Simulation summary

Within r2SCAN on HSE06 geometries, Ti on Mg's site next to a vacancy of O in MgO (space group Fm-3m) (charge 0, spin 1, about C4v symmetry, nucleus: Ti with 5 O at 2.14 to 2.27 Å, part of the defect and with the most spin) (remark: not checked against measurements) is found to have a quadrupole coupling constant eQV_zz/h for titanium-47 of -27.9 MHz.
The point defect Ni_Ti in anatase TiO2 (charge +2, spin 1, about C2 symmetry, nucleus: Ti with 6 O at 1.87 to 2.37 Å, 2.37 Å from the atom with the most spin, mean of 2 alike) was studied in PBEsol on HSE06 geometries (remark: not checked against measurements; a lower, rearranged state exists), where its quadrupole coupling constant eQV_zz/h for titanium-47 equals 27.6 MHz.